Calculated properties

When SiH$_4$ adsorbed on a silicon-terminated NiSi$_2$(111) slab precovered with 13.0 nickel atoms per nm² (in-plane cell area 1.15 nm²) is calculated with rev-vdW-DF2, the shortest bond from adsorbate Si to surface Ni is 2.36 Å, the shortest bond from adsorbate Si to surface Si is 2.85 Å, the shortest bond from adsorbate H to surface Ni is 1.52 Å and the longest Si-H bond length within the adsorbate is 1.82 Å.